Computed values

* trimethylchlorosilane adsorbed on clean NiO(100), molecular adsorption, coverage 0.73 nm⁻²: r2SCAN+rVV10 (remark: no Hubbard U) length of the shortest adsorbate-to-surface Cl-Ni bond 2.51 Å, largest Δr(Si–Cl) upon adsorption 0.029 Å